Computed values

Calculations on PtCuAl3 (space group No. 156) with r2SCAN yield a volume of 15.4 Å³/atom.
With PET-MAD-S 1.6 (machine-learned potential), we obtain for TiGeO4 (space group Cmmm) (-1% biaxial strain in the (100) plane) a volume of 9.7 Å³/atom.